r2SCAN+rVV10 run on Ba3 Bi1 La1 S6 [R-3c, #167], at 600 K finished: a-axis lattice thermal conductivity of a single 100 nm grain = 0.63 W/(m K), κL ∥ b (within one 100 nm grain) = 0.63 W/(m K), c-axis κph within one 100 nm crystallite = 0.90 W/(m K)
r2SCAN+U run on Ba1 Co1 O8 V2 [P-3, #147], at 600 K finished: a-axis lattice thermal conductivity of a single 100 nm grain = 1.7 W/(m K), κL ∥ b (within one 100 nm grain) = 1.7 W/(m K), c-axis κph within one 100 nm crystallite = 1.1 W/(m K)
r2SCAN run on Li5AlO4 [Pmmn], at 600 K finished: a-axis lattice thermal conductivity of a single 100 nm grain = 4.3 W/(m K), κL ∥ b (within one 100 nm grain) = 3.8 W/(m K), c-axis κph within one 100 nm crystallite = 3.7 W/(m K)
r2SCAN+U run on Co2 O4 Sr1 [P2_1/m, #11], at 300 K finished: a-axis lattice thermal conductivity of a single 100 nm grain = 21 W/(m K), κL ∥ b (within one 100 nm grain) = 14 W/(m K), c-axis κph within one 100 nm crystallite = 5.7 W/(m K)
r2SCAN+U run on Co1 F1 O4 S1 [P-1, #2], at 600 K finished: a-axis lattice thermal conductivity of a single 100 nm grain = 1.6 W/(m K), κL ∥ b (within one 100 nm grain) = 1.6 W/(m K), c-axis κph within one 100 nm crystallite = 1.9 W/(m K)
r2SCAN+rVV10 run on Ag1 Ga1 Mg2 Se4 [I-42m, #121], at 300 K finished: a-axis lattice thermal conductivity of a single 100 nm grain = 1.5 W/(m K), κL ∥ b (within one 100 nm grain) = 1.5 W/(m K), c-axis κph within one 100 nm crystallite = 1.4 W/(m K)
r2SCAN run on La1 Mn2 N1 Si1 [Cmcm, #63], at 600 K finished: a-axis lattice thermal conductivity of a single 100 nm grain = 3.7 W/(m K), κL ∥ b (within one 100 nm grain) = 2.8 W/(m K), c-axis κph within one 100 nm crystallite = 3.7 W/(m K)
r2SCAN+U run on B2 Fe1 In1 O6 [R-3, #148], at 600 K finished: a-axis lattice thermal conductivity of a single 100 nm grain = 5.3 W/(m K), κL ∥ b (within one 100 nm grain) = 5.3 W/(m K), c-axis κph within one 100 nm crystallite = 3.8 W/(m K)
r2SCAN run on Al2 Cu1 O4 [Cm, #8], at 600 K finished: a-axis lattice thermal conductivity of a single 100 nm grain = 2.6 W/(m K), κL ∥ b (within one 100 nm grain) = 2.6 W/(m K), c-axis κph within one 100 nm crystallite = 2.1 W/(m K)
r2SCAN+rVV10 run on As1 Te1 [P-1, #2], at 300 K finished: a-axis lattice thermal conductivity of a single 100 nm grain = 1.1 W/(m K), κL ∥ b (within one 100 nm grain) = 0.55 W/(m K), c-axis κph within one 100 nm crystallite = 0.59 W/(m K)
r2SCAN run on Cr1 Si2 [Fddd, #70], at 300 K finished: a-axis lattice thermal conductivity of a single 100 nm grain = 20 W/(m K), κL ∥ b (within one 100 nm grain) = 16 W/(m K), c-axis κph within one 100 nm crystallite = 21 W/(m K)
r2SCAN run on BaSrMg2F8 [I-4], at 300 K finished: a-axis lattice thermal conductivity of a single 100 nm grain = 1.4 W/(m K), κL ∥ b (within one 100 nm grain) = 1.4 W/(m K), c-axis κph within one 100 nm crystallite = 1.2 W/(m K)
r2SCAN+U run on Co1 O7 P2 Sr1 [P2_1/c, #14], at 300 K finished: a-axis lattice thermal conductivity of a single 100 nm grain = 2.2 W/(m K), κL ∥ b (within one 100 nm grain) = 2.0 W/(m K), c-axis κph within one 100 nm crystallite = 1.8 W/(m K)
r2SCAN run on O4 P1 Yb1 [I4_1/a, #88], at 300 K finished: a-axis lattice thermal conductivity of a single 100 nm grain = 4.9 W/(m K), κL ∥ b (within one 100 nm grain) = 4.9 W/(m K), c-axis κph within one 100 nm crystallite = 3.1 W/(m K)
r2SCAN run on La2Pt2O5 [P42/m], at 600 K finished: a-axis lattice thermal conductivity of a single 100 nm grain = 2.4 W/(m K), κL ∥ b (within one 100 nm grain) = 2.4 W/(m K), c-axis κph within one 100 nm crystallite = 4.4 W/(m K)
r2SCAN run on Al1 I1 O6 Pb1 [P312, #149], at 300 K finished: a-axis lattice thermal conductivity of a single 100 nm grain = 5.1 W/(m K), κL ∥ b (within one 100 nm grain) = 5.1 W/(m K), c-axis κph within one 100 nm crystallite = 2.0 W/(m K)